Computed values

Cr2P3TeO12 in Cc | r2SCAN+U | net magnetic moment μ: 0.06 μB per atom
Zr2Fe5SiB2 in Pm | HSE06 | calculated energy band gap: 0.00 eV
Ba3ZnO in Pm-3m | r2SCAN+rVV10 (remark: metallic, and in good metals electrons carry most of the heat) | bulk-to-shear modulus ratio: 2.24 | longitudinal acoustic velocity: 3.24 km s⁻¹ | transverse elastic wave velocity v_t: 1.72 km s⁻¹ | mean acoustic wave velocity: 1.92 km s⁻¹ | Θ_D: 180 K | minimum lattice contribution to the thermal conductivity: 0.37 W/(m·K)
TaMoAu in P2_1/m | r2SCAN | volume: 16.9 A^3/atom
C25H20Cl4O8S4Si in I-4 | r2SCAN+rVV10 | mean H Bader volume: 6.8 Å^3 | mean Si Bader volume: 4.2 Å^3 | mean C Bader volume: 9.6 Å^3 | mean O Bader volume: 14.3 Å^3 | mean S Bader volume: 23.9 Å^3 | mean Cl Bader volume: 29.4 Å^3
Ca5BC4Cl3 in Cmcm | r2SCAN | d_NN(C–C): 1.25 angstrom | B–C nearest-neighbor distance: 1.44 angstrom | Ca–C nearest-neighbor distance: 2.38 angstrom | Ca–B nearest-neighbor distance: 2.57 angstrom | Ca–Cl nearest-neighbor distance: 2.81 angstrom
Sc7Hf in Fm-3m | r2SCAN | Hf local moment: 0.20 Bohr magnetons
Sr3Ir2Ga3 in Cmcm | r2SCAN | absorptive part of the interband relative permittivity at 3 eV: 8.8 | absorptive part of the interband relative permittivity at 5 eV: 4.2
Ti3GeO in Cmcm | r2SCAN | elastic modulus c44: 97.6 GPa | elastic modulus c55: 109 GPa | elastic modulus c66: 134 GPa
Sc3Mg3IrGe2 in P-62m | r2SCAN | volume: 19.1 A^3/atom
Li3HoEr2Se6 in C2/m | r2SCAN | volume: 22.7 A^3/atom
CeCmV2O8 in I-4m2 | r2SCAN+U shifted to the HSE06 gap | n_⊥c (λ = 589 nm): 2.05 | refractive index for 589 nm light polarised parallel to the c-axis: 2.24
KNp2Cl8 in P-1 | r2SCAN+U | principal component of the electric field gradient at the potassium site: -0.90 ×10²¹ V/m² | EFG asymmetry parameter η at the K site: 0.17 | K NQCC (absolute value): 1.32 MHz | max. NQR freq. (K): 0.661 MHz
Zr2Co2Ag in P4/mbm | r2SCAN | lightness in the CIE L*a*b* color space: 79 | CIE 1976 a* coordinate: 1 | b* value: 0.00 | CIELAB chroma C*: 1
AuScSnS3 in Cmcm | r2SCAN | elastic modulus c44: 17.6 GPa | elastic modulus c55: 25.5 GPa | elastic modulus c66: 31.9 GPa
C17H11Br2NO2 in P-1 | r2SCAN+rVV10 | mean C Bader volume: 10.0 Å^3 | mean H Bader volume: 6.1 Å^3 | mean O Bader volume: 17.8 Å^3 | mean N Bader volume: 11.5 Å^3 | mean Br Bader volume: 33.4 Å^3